First-principles data

| formula | space group | functional | result |
|---|---|---|---|
| As1 Cr1 Fe1 | P-62m | DFT (r2SCAN) | Cr 3d projected DOS at the Fermi level (states/eV per Cr atom) 0.51; Fe 3d projected DOS at the Fermi level (states/eV per Fe atom) 1.19; As 4s projected DOS at the Fermi level (states/eV per As atom) 0.012; As 4p projected DOS at the Fermi level (states/eV per As atom) 0.20 |
| Al1 Ta1 Zn1 | Amm2 | DFT (r2SCAN) | Ta 5d projected DOS at the Fermi level (states/eV per Ta atom) 0.40; Zn 3d projected DOS at the Fermi level (states/eV per Zn atom) 0.009; Al 3p projected DOS at the Fermi level (states/eV per Al atom) 0.075 |
| Ta3 W13 | Amm2 | DFT (r2SCAN) | Ta 5d projected DOS at the Fermi level (states/eV per Ta atom) 0.30; W 5d projected DOS at the Fermi level (states/eV per W atom) 0.26 |
| Cr1 Fe2 Rh3 | Cmmm | DFT (r2SCAN) | Cr 3d projected DOS at the Fermi level (states/eV per Cr atom) 1.51; Fe 3d projected DOS at the Fermi level (states/eV per Fe atom) 0.51; Rh 4d projected DOS at the Fermi level (states/eV per Rh atom) 0.48 |
| La2NiRh2 | Cmce | DFT (r2SCAN) | La 5d projected DOS at the Fermi level (states/eV per La atom) 0.38; La 4f projected DOS at the Fermi level (states/eV per La atom) 0.032; Ni 3d projected DOS at the Fermi level (states/eV per Ni atom) 0.53; Rh 4d projected DOS at the Fermi level (states/eV per Rh atom) 0.24 |
| NbAs | P63/mmc | DFT (r2SCAN) | Nb 4d projected DOS at the Fermi level (states/eV per Nb atom) 0.80; As 4s projected DOS at the Fermi level (states/eV per As atom) 0.005; As 4p projected DOS at the Fermi level (states/eV per As atom) 0.067 |
| Ca6 Ga1 In5 | Cmmm | DFT (r2SCAN) | Ca 3d projected DOS at the Fermi level (states/eV per Ca atom) 0.30; In 5s projected DOS at the Fermi level (states/eV per In atom) 0.045; In 5p projected DOS at the Fermi level (states/eV per In atom) 0.44; Ga 4s projected DOS at the Fermi level (states/eV per Ga atom) 0.040; Ga 4p projected DOS at the Fermi level (states/eV per Ga atom) 0.54 |
| Ba4 Hf1 Nb9 O18 | P4/mmm | DFT (r2SCAN) | Ba 5d projected DOS at the Fermi level (states/eV per Ba atom) 0.018; Hf 5d projected DOS at the Fermi level (states/eV per Hf atom) 0.024; Nb 4d projected DOS at the Fermi level (states/eV per Nb atom) 0.43; O 2p projected DOS at the Fermi level (states/eV per O atom) 0.027 |